Calculated properties

RbBaBr3 (space group Pmmn), Cs substituting for Rb, 1 in 6 / SG4 (remark: doubtful: it includes the strain energy of another functional's geometry) / substitution energy: -0.15 eV
Al4Zr2C5 (space group #12), Cu_Al (site 2 of 2), 1/12 substitution / r2SCAN+rVV10 / substitution energy: 3.14 eV
Sn2SSe3 (space group #156), Al_Sn (site 1 of 4), 1/12 substitution / r2SCAN+rVV10 / substitution energy: -0.34 eV
orthorhombic gallium(III) selenide, Cd_Ga, 1/18 substitution / MACE-MPA-0+D3(BJ) (machine-learned potential) / substitution energy: 0.75 eV
MgScPd4Ga2 (space group #123), Ag_Pd, 1/16 substitution / hybrid DFT (HSE06) / substitution energy: 1.50 eV
MgLa2Y (space group #12), Sn_Mg, 1/8 substitution / DFT-PBEsol / substitution energy: -1.56 eV
AgInSn (space group #216), Ga_In, 1/8 substitution / DFT (LDA) (remark: doubtful: it includes the strain energy of another functional's geometry) / substitution energy: 0.20 eV
A15 Ti3Pt, vanadium on the titanium site, 1/24 substitution / r2SCAN+SOC (remark: doubtful: it includes the strain energy of another functional's geometry) / substitution energy: 0.16 eV
ScAl2 (space group P63/mmc), Ta substituting for Sc, 1 in 12 / DFT-PBEsol / substitution energy: 1.03 eV
Hf5NbN6 (space group R32), Ti substituting for Hf (site 2 of 2), 1 in 20 / r2SCAN+SOC (remark: doubtful: it includes the strain energy of another functional's geometry) / substitution energy: 0.30 eV
4Hb-TaS2 (space group P63/mmc), Na substituting for Ta (site 2 of 2), 1 in 12 / HSE06+D3(BJ) / substitution energy: 3.78 eV
Pd2Ge (space group P31m), As substituting for Pd (11-fold site), 1 in 18 / MS-B86bl (remark: doubtful: it includes the strain energy of another functional's geometry) / substitution energy: 1.69 eV
Ba2CuN2 (space group I4/mmm), Rb substituting for Ba, 1 in 10 / SCAN+rVV10 (remark: doubtful: it includes the strain energy of another functional's geometry) / substitution energy: 2.39 eV
V6WSi (space group #200), Ti_V, 1/24 substitution / hybrid DFT (HSE06) / substitution energy: 0.31 eV
Ga2Al2NP3 (space group Pm), Sn substituting for Al (site 1 of 4), 1 in 8 / PET-OMAD-S+D3(BJ) (machine-learned potential) / substitution energy: 1.08 eV
Sc3Cu2Al7 (space group C2/m), Si substituting for Al (6-fold site), 1 in 21 / hybrid DFT (HSE06) / substitution energy: 0.16 eV
Ti5Ge2Si (space group #69), In_Si, 1/4 substitution / DFT (r2SCAN) / substitution energy: 1.50 eV
Co2ZrSi2 (space group #139), Au_Co, 1/10 substitution / MACE-MPA-0 (machine-learned potential) / substitution energy: 1.61 eV
Hg4Zn3Te7 (space group Cm), Cu substituting for Hg (site 4 of 4), 1 in 12 / DFT (r2SCAN) / substitution energy: 0.20 eV
Hg2Zn6S5Se3 (space group #160), Cl_Se (site 1 of 3), 1/9 substitution / SOGGA (remark: doubtful: it includes the strain energy of another functional's geometry) / substitution energy: 0.90 eV
GeSi11 (space group #157), Sb_Si (site 5 of 5), 1/66 substitution / r2SCAN+SOC / substitution energy: 1.04 eV
Y2Cu4GaAl3 (space group #21), Ge_Al (4-fold site), 1/9 substitution / DFT-PBEsol / substitution energy: -0.11 eV
Cd2InVAs4 (space group I-4), Ti substituting for V, 1 in 4 / PET-OMAD-S (machine-learned potential) / substitution energy: -0.80 eV
TlSe-type InGaTe2 (space group #140), Sb_In, 1/8 substitution / optPBE-vdW (remark: doubtful: it includes the strain energy of another functional's geometry) / substitution energy: 1.62 eV